First-principles data

| Formula | Symmetry | Method | m(Pa) [μB] |
|---|---|---|---|
| Tl2BaPaSe4 | P2/m | r2SCAN+rVV10 | 0.87 |